Calculated properties

BaAg₂SiSTe₃ [P1, No. 1], neutral S on the Te site (site 2 of 3), vs. pure elements, 32 atoms/cell by DFT-r2SCAN (remark: doubtful: it includes the strain energy of another functional's geometry) -> formation energy -0.8 eV
LaGa₃ [P6₃/mmc, No. 194], neutral La on the Ga site, supercell size: 24 atoms, chemical potential limit: Ga-rich by DFT-PBEsol -> formation energy 4.0 eV